Computed values

Compound, Space group, Case, Method, Remark, Result
reaction RuH2(PF3)4(g) + Al(CH3)3(g) → RuAl(s) + 4 PF3(g) + 1/2 C2H6(g) + 2 CH4(g), -, -, r2SCAN+rVV10//rev-vdW-DF2, "this method missed its lab check, putting depositions too far uphill", "reaction energy (electronic) 0.01 eV; ΔrG at 200 °C, pi = 1 bar for every gas -2.92 eV; ΔrG at 300 °C, pi = 1 bar for every gas -3.51 eV; ΔrG at 400 °C, pi = 1 bar for every gas -4.08 eV"
zincite (zinc oxide), -, "Va_Zn, charge +1, spin 3/2, about C3v symmetry, nucleus: O with 4 Zn at 1.95 to 1.98 Å, 3.04 Å from the atom with the most spin, mean of 6 alike", r2SCAN on HSE06 geometries, -, ¹⁷O NQCC -0.63 MHz; integrated spin magnetization in the atom's Voronoi volume 0.042 electrons
"OH-terminated SiO₂(101) (α-cristobalite, single silanols, 4.9 OH nm⁻²)", -, "etch step (*O)3Si(OCH3) + HF(g) → (*O)3SiF + CH3OH(g) (HF replacing OCH3), 1.63 nm² cell", HSE06-D3(BJ)//r2SCAN+rVV10, r2SCAN+rVV10 missed its lab check on barriers, energy barrier from the adsorbed reactants to the transition state 1.25 eV; ΔE‡ measured from the separated reactants 0.54 eV; reverse activation barrier with respect to the adsorbed final state 1.40 eV
"free-standing Hf₀.₅Zr₀.₅O₂ slab (parent phase: monoclinic P21/c, orientation: (100), cation layers: 3)", -, "Hf and Zr in alternate planes, bare", HSE06 on r2SCAN+rVV10 geometries, not checked against measurements; it may have no barrier to the lower form; only metastable; the k-mesh can miss a band edge, IE (higher-E_vac face) 7.60 eV; ionisation potential referenced to the lower of the two faces' vacuum levels 6.39 eV; higher-vacuum-level-side electron affinity 3.41 eV; electron affinity (EA) on the lower-vacuum-level side 2.19 eV; computed E_gap (counting any surface states) 4.19 eV
"Al:HfO₂ in the antipolar Pbca phase, 6.25 cation% Al, with compensating V_O on 1.56% of O sites", -, "clamped to the polar phase's (111) plane at +3% biaxial strain, in its own lowest orientation, one quasi-random Hf30Al2O63 cell", LDA, not checked against measurements, energy difference with respect to the film in the monoclinic phase 46.2 meV per formula unit
non-crystalline Ga-Zn oxide of metal composition Ga:Zn = 1:1, -, "H atom (neighbours Ga at 1.58 Å (which has 3 O), Zn at 2.10 Å (4 O); nearest O at 2.49 and 2.69 Å) at an O vacancy holding one H (charge -1; as H on metal; the missing O was bonded to 2 Ga and 1 Zn; nearest metals Ga at 1.9 Å, Zn at 1.9 Å, Ga at 2.4 Å, Zn at 3.2 Å and Ga at 3.3 Å)", r²SCAN, "such values missed their lab check, which had only other elements; a learned potential made the glass; metals trap two of the electrons, and in HSE06 such forms are almost never as stable as charge +1", quadrupolar coupling C_Q(²H) 0.076 MHz; quadrupole asymmetry parameter η 0.09
"loss of one H atom from adsorbed SiH₃I to the Co/Si-terminated CoSi(100) surface, leaving SiH₂I* and H*", -, -, rev-vdW-DF2, it probably has a faster way to split, "length of the breaking Si-H bond in the transition state 2.56 Å; absolute value of the transition-state imaginary frequency, frozen slab 355 1/cm; Q_ads^TS (Bader, net) -0.20 e; ZPE correction to the forward barrier -0.07 eV"
Pd adatom on the Si-terminated PdSi(011) surface (MnP structure), -, "ideal cut, lowest-energy termination", r2SCAN + transition-state theory with r2SCAN vibrations, this method missed its lab check on pure metals' adatoms; this ideal face wouldn't be stable in equilibrium, "log10 of the surface-defect hopping diffusivity in cm²/s at 300 °C, parallel to [100] -8.7; log10(δD_s / cm³ s⁻¹) at 100 °C along [100], stoichiometric crystal -36.3; log10(δD_s / cm³ s⁻¹) at 300 °C along [100], stoichiometric crystal -26.8; log10(δD_s / cm³ s⁻¹) at 400 °C along [100], stoichiometric crystal -24.2"
decomposition of surface-bound Ir(cyclo-CH₂CHCHCHCHCH) to adsorbed Ir and adsorbed cyclo-CH₂CHCHCHCHCH on iridium (211), -, -, r2SCAN+rVV10//rev-vdW-DF2, this method puts whole depositions too far uphill, ΔrE for separately adsorbed species -0.05 eV
reaction Ti(N(CH3)2)3Cp(g) + 15/4 [AlH(CH3)2]2(g) → TiAl(s) + 13/2 Al(CH3)3(g) + 3 HCN(g) + 7/2 CH4(g), -, -, ωB97M(2) with measured sublimation enthalpies and rev-vdW-DF2's formation energy of the solid, the same calculation in ωB97M-V missed its lab check, heat of reaction at 298 K (ΔH) 3.35 eV
monoclinic ZrO2, P21/c, "interstitial C, charge +3, spin 1/2, about C1 symmetry, nucleus: Zr with 7 O at 2.03 to 2.25 Å and 1 C at 2.65 Å, 2.65 Å from the atom with the most spin", DD-PBE0 on HSE06 geometries, this charge is never the stable one; the isotropic part lacks core polarization, ⁹¹Zr anisotropic hyperfine coupling constant b (A∥ = a + 2b) 0.72 MHz
rocksalt titanium carbide, -, Cd_Ti, GGA-PBEsol, not checked against measurements, "formation energy change ΔE_form for a -1.5% hydrostatic change in cell volume 166 meV; formation energy change ΔE_form for a +1.5% hydrostatic change in cell volume -164 meV; formation energy shift under -2% in-plane biaxial strain on (001) 284 meV; formation energy shift under +2% in-plane biaxial strain on (001) -382 meV; strain-induced shift in formation energy, uniaxial stress along [100], ε = -1% 61 meV; strain-induced shift in formation energy, uniaxial stress along [100], ε = +1% -79 meV"
amorphous Si3N4 with 4.3 NH2 and 4.3 NH per nm², -, "reaction [C5H7O2]* + MoO2Br2 → Br* + [C5H7O2]MoO2Br at a full inhibitor layer of acetylacetone (enol) (bound by Hacac + NH2* → C5H7O2* + NH3; 3.4 per nm²), less one molecule per cell,, 1.16 nm² cell, gas at 10 Pa", transition-state theory on r2SCAN+rVV10, not checked against measurements; its edge-sharing tetrahedra may be unusually reactive; one patch of a glass that a learned potential made; the slab has a lower form; with estimated vibrations, "common logarithm of the net per-site reaction rate in s⁻¹ at 250 °C, competition from other reactions ignored -17.6; common logarithm of the net per-site reaction rate in s⁻¹ at 400 °C, competition from other reactions ignored -13.8; common logarithm of the net per-site reaction rate in s⁻¹ at 550 °C, competition from other reactions ignored -11.3"
loss of F⁺ from gas-phase MoHF₂⁺ leaving neutral MoHF, -, -, ωB97M-V//ωB97X-D3(BJ), not checked against measurements, fragmentation energy at 0 K 13.77 eV
ZnF2(110), -, 1.65 nm² cell, HSE06-D3(BJ)//r2SCAN+rVV10, -, "valence band edge of the slab, referenced to the vacuum level -9.63 eV; conduction band edge position of the slab vs. vacuum -4.08 eV"
amorphous Al₂O₃ surface bearing 7.2 OH groups per nm², -, "reaction O-H* + MoCl5 → O-MoCl4* + HCl at a full inhibitor layer of HCOOH (bound by HCOOH + OH* → CHO2* + H2O; 4.5 per nm²), 1.11 nm² cell", rev-vdW-DF2//r2SCAN+rVV10, not checked against measurements; one patch of a glass that a learned potential made; other bonds change too; the slab has a lower form, adsorbed-product state energy with respect to the isolated reactants 0.11 eV; energy of the separated products relative to the separated reactants 0.44 eV
hexagonal tantalum nitride (TaN), No. 187, Ni_Ta, RPBE on r2SCAN geometries, not checked against measurements, heat of solution of nickel (references: bulk Ni and bulk Ta) 3.16 eV
S-doped (101̄1)[12̄10] symmetric tilt GB in hcp Ru, -, one solute atom per 0.66 nm², RPBE, the same calculation in r2SCAN missed its lab check, segregation energy at the preferred site with respect to the substitutional position in bulk Ru (negative = exothermic) -0.96 eV
"InAs:Se (F-43m, [Se] = 1.1×10²¹ cm⁻³, 6.25% of the As sublattice)", -, "periodic array of neutral dopants, at the undoped r2SCAN+rVV10 lattice, no spin-orbit coupling", LAK on r2SCAN geometries, not checked against measurements; the sampled k-points may miss some valleys, Fermi level position above the CBM 1.308 eV
the reaction SiH3Cl* → SiH2Cl* + H* on Si/Ti-terminated C54-TiSi2(131) (axes a < b < c), -, -, rev-vdW-DF2, this method missed its lab check; it probably has a faster way to split, Ea from the adsorbed reactant 0.02 eV; TS energy vs. gas-phase reactant -1.56 eV
h-boron nitride, No. 194, "Va_B–Hᵢ complex, at the measured lattice, charge 0, spin 1, about C2v symmetry, nucleus: B with 3 N at 1.44 to 1.45 Å, 3.7 Å from the atom with the most spin, mean of 2 alike", HSE, in a test radical the isotropic part was over 25% off the all-electron value, ¹¹B isotropic HFCC 4.66 MHz; axial part b of the boron-11 hyperfine tensor (where A∥ = a + 2b) 0.78 MHz
gas-phase dissociative ionization e⁻ + ZnEt(NCO) → Zn(NCO)⁺ + C2H5 + 2 e⁻, -, -, B2GP-PLYP-D3(BJ)//ωB97X-D3(BJ), not checked against measurements, 0 K thermochemical threshold energy 11.92 eV
tausonite (strontium titanate), -, "Znᵢ, in the growth that favours it most, with chemical potentials relative to the elements of 0 eV for Zn", r2SCAN with HSE06 band edges, a lower state may be missing; not checked against measurements, defect formation energy at the valence band maximum (q = +2) -1.41 eV; defect formation energy E^f for a mid-gap Fermi level 1.92 eV
a-InGaZnO₄, -, "O atom (bonded to 1 In, 1 Ga and 1 Zn; 3.44 Å from the defect) at an O vacancy holding one H (charge +1; as H on metal; the missing O was bonded to 3 In; nearest metals In at 2.0 Å, In at 2.1 Å, In at 2.3 Å, Zn at 3.1 Å and In at 3.1 Å)", LAK on r2SCAN geometries, such values missed their lab check; a learned potential made the glass, C_Q (e²qQ/h) of ¹⁷O 4.80 MHz
the reaction Mo((CH3)3CN)(N(CH3)2)* → Mo(N(CH3)2)* + (CH3)3CN* on Si-terminated tetragonal MoSi2(112), -, -, harmonic transition-state theory on rev-vdW-DF2, this method missed its lab check on barriers; an earlier saddle may be higher; the saddle is mainly another motion than the bond's breaking, "log10 of the forward rate constant in s⁻¹ at 200 °C -1.9; log10 of the forward rate constant in s⁻¹ at 300 °C 0.6; log10 of the forward rate constant in s⁻¹ at 400 °C 2.4; log10 of the site-normalized backward rate constant in s⁻¹ at unit coverages, 300 °C 1.8"
formation of Mo(HF)(NH)F₃* from Mo(NH₂)F₄* on the Mo/N-terminated (001) surface of β-Mo₂N, -, -, r2SCAN+rVV10//rev-vdW-DF2, the same calculation in rev-vdW-DF2 missed its lab check; may include the slab's own magnetism, Ea from the adsorbed reactant 1.68 eV
F on O's site in amorphous In-Ga-Zn oxide (In:Ga:Zn = 10:1:1), -, "at an O site originally bonded to In at 2.11 Å, In at 2.18 Å, In at 2.20 Å, In at 2.44 Å", HSE06 (relaxed in HSE06), a learned potential made the glass; not checked against measurements; one site in one model, "ΔE for filling V_O with ½F₂ (q = 0 → +1, EF = E_CBM, negative if favorable) -4.84 eV"
wurtzite GaN with Mg on 12.5% of the cation sites and compensating vacancies on 4.17% of the N sites, -, "stress-free, one quasi-random Ga42Mg6N46 cell, uniform polarization reversal through the layered hexagonal structure", r²SCAN, the same calculation in r2SCAN+rVV10 missed its lab check; real films switch at far lower fields, "intrinsic coercive field from max. dE/dP along the path, forward switching 36.4 MV/cm; ideal coercive field from the steepest point of the switching energy profile, backward 37.1 MV/cm"
Mn at the coincidence interface of Cu(111) with β-Si3N4(0001), -, "substituting on the most open Cu site, one solute atom per 0.50 nm², matched at 9:1 surface cells, rotated by 0°, Si3N4 strained by -0.3% and -0.3%", r²SCAN, "not checked against measurements; an idealized interface, with no sites tried inside the Si3N4", segregation energy ΔE_seg from a bulk Cu substitutional site (negative if bound) -0.06 eV
wurtzite gallium nitride, No. 186, "Ge_N, charge +2, spin 3/2, about C3v symmetry, nucleus: N with 4 Ga at 1.90 to 1.97 Å, 3.2 Å from the atom with the most spin, mean of 3 alike", HSE, -, ¹⁴N HFC principal value Aii (lowest in magnitude) 2.07 MHz; intermediate-magnitude principal value of the ¹⁴N hyperfine tensor 2.07 MHz; A(¹⁴N) principal value (largest in magnitude) 6.88 MHz; core spin-polarisation contribution to the ¹⁴N Fermi contact term -1.51 MHz
H/Si(001)-(2×1) (fully covered apart from the reacting sites), -, "band of the Ge-Si stretch of SiH3 bonded to Ge (mixed with the motion of the slab's own bonds; one mode per cell) at the reacting site after the step SiH3Cl(g) → SiH3* + Cl* (at the two atoms of one dimer (bare Ge and bare Ge)), 2.4 nm² cell", GGA-PBEsol, "not checked against measurements; the product may have lower forms; rough, from few k-points", in-plane infrared intensity Ix + Iy per cell 0.4 km/mol
non-polar orthorhombic HfO₂ (space group Pbcn) doped with 6.25 cat.% Sm and charge-balanced by oxygen vacancies on 1.56% of oxygen sites, -, "stress-free, one quasi-random Hf30Sm2O63 cell", HSE06 on r2SCAN+rVV10 geometries, not checked against measurements; 4f levels left out, computed E_gap (counting any defect levels) 5.37 eV